Simulation summary

- LaNiCu₂ (P6₃/mmc), Y_La, 12.5% Y substitution: r2SCAN meta-GGA DOS within ~0.4 eV of EF 0.681 states/eV per atom
- FeIr₄ (C2/m), Al_Fe, site fraction 1/6: HSE06 hybrid DFT DOS within ~0.4 eV of EF 0.522 states/eV per atom, electron spin polarization in an energy window around EF 1.20 %, total spin moment per cell 4.068 Bohr magnetons, maximum site-projected spin moment 3.630 Bohr magnetons